DFT results

compound; space group; case; functional; remark; result
MgCa7Si4; P-43m; -; DFT-PBEsol; -; effective mass of electrons 0.60 m_e
ordered Cd0.8Zn0.2S; I-4m2; -; CAM-B3LYP; -; computed band gap 4.8 eV
Al2GaPN2; P3m1; -; PET-OMAD-S (machine-learned potential); -; frequency of the lowest Γ-point optical mode (negative values denote imaginary frequencies) 126.8 1/cm
Ta8AlGaGe2; P422; -; PET-OMat-S (machine-learned potential); -; formation energy from the elements -0.3 eV per atom
AlGaB2N4; Pm; biaxial ε_∥ = +1.5%, (010) plane; DFT-HSE06; -; "computed direct gap E_g,dir 5.246 eV; strain energy 7.778 meV atom⁻¹; mean biaxial stress (tension positive) 10.33 GPa"
Mg3CdTe3S; R3m; -; DFT-PBEsol; -; V/N 31 Å^3/atom
Cs2K2TiTe4; C222; -; DFT (LDA); doubtful: it includes the strain energy of another functional's geometry; formation energy from the elements -0.9 eV per atom
Cd3Hg2S4Te; Imm2; at 1 GPa; DFT-HSE06; -; V/N 27 Å^3/atom
Ga2In2S3Se; P3m1; under 4.5 GPa pressure; r2SCAN50; -; computed direct gap E_g,dir 4.395 eV
CdHg3STe3; Amm2; -; DFT-PBEsol; -; formation energy from the elements -0.2 eV per atom
AcK2SbS4; P2/m; -; DFT-r2SCAN; -; formation energy from the elements -1.5 eV per atom
YAlCO; R-3m; -; DFT-r2SCAN; -; formation energy from the elements -1.9 eV per atom
CuIrZrMg; F-43m; -; DFT-HSE06; -; bulk modulus B_0 144 GPa
Ag3CdPt6; Pm; biaxial ε_∥ = +1.5%, (010) plane; DFT-PBEsol; -; frequency of the lowest Γ-point optical mode (negative values denote imaginary frequencies) 33.16 1/cm
ordered InP0.2Sb0.8; R3m; -; rMS-RPBEl; doubtful: it includes the strain energy of another functional's geometry; formation energy from the elements -0.1 eV per atom
CdPd2La; R-3m; -; DFT-PBEsol; -; formation energy from the elements -0.6 eV per atom
Zn3Mg2Se2Te3; R3m; -; DFT (LDA); -; directional harmonic mean hole mass ⟨1/m_h*⟩⁻¹ 0.259 m_e
InLi2Na3O4; C2; -; DFT-r2SCAN; -; maximum phonon frequency at Γ (simulation cell) 556.2 1/cm
Ba3MoO6; C2/m; -; DFT-PBEsol; -; V/N 16 Å^3/atom
beta-ZrBaF6; -; (001) biaxial strain, ε_∥ = +3%, ε_⊥ = 0; DD-r2SCANH; -; computed band gap 11.8 eV
AlSc3O6; P-3m1; -; SevenNet-l3i5 (machine-learned potential); -; "G_H 37.14 GPa; VRH Young's modulus 103.3 GPa; elastic modulus C11 232.4 GPa; elastic modulus C12 206.4 GPa; elastic modulus C13 78.72 GPa; elastic modulus C33 244.2 GPa"
BiIn; P4/nmm; -; rVV10; without LO-TO splitting; top zone-centre optical mode 109 1/cm
MgLiNaTe2; I-4m2; -; SCAN+rVV10; -; directional harmonic mean hole mass ⟨1/m_h*⟩⁻¹ 0.572 m_e
CsLiAuBi; Ama2; -; PET-OMAD-S (machine-learned potential); -; formation energy from the elements -0.4 eV per atom